{"formula": "cleavage of iodine from surface-bound SiBrI2, with SiBrI and I both staying adsorbed, on C54-TiSi2(111) terminated by silicon", "xc": "rev-vdW-DF2", "silicon-iodine distance in the activated complex (bond being broken) [Å]": 3.24, "ν‡ (magnitude of the imaginary frequency, fixed slab) [cm^-1]": 30, "q_Bader(ads) at the TS [e]": -0.58, "zero-point energy correction to the forward activation energy [eV]": -0.01}
{"formula": "iodine transfer from adsorbed SiI2N(C(CH3)(NCH3))(CH3) to the Ni/Si-terminated NiSi(111) surface leaving adsorbed SiIN(C(CH3)(NCH3))(CH3)", "xc": "rev-vdW-DF2", "silicon-iodine distance in the activated complex (bond being broken) [Å]": 2.96, "ν‡ (magnitude of the imaginary frequency, fixed slab) [cm^-1]": 45, "q_Bader(ads) at the TS [e]": -1.45, "zero-point energy correction to the forward activation energy [eV]": -0.01}